Formula, Case, Theory, Remark, "Free energy of reaction (each gas at 1 bar, 25 °C) [eV]", "Free energy of reaction (each gas at 1 bar, 400 °C) [eV]", "Free energy of reaction (each gas at 1 bar, 900 °C) [eV]"
CaMgSi2O6 in non-crystalline form, "reaction Si-O + HF → Si-F + H-O of one molecule with one Si-O bond, at one 1.6 Å bond picked for a low transition state, with the attacked Si bonded to 4 O, and the leaving O to 1 Si and 2 Ca at angles of 94° and 134° to the bond", r²SCAN+rVV10, this method missed its lab check on reaction energies; a learned potential made the glass; other bonds change too; the search is unsure in glasses with a metal; the attacked bond doesn't fully break, -0.02, 0.57, 1.33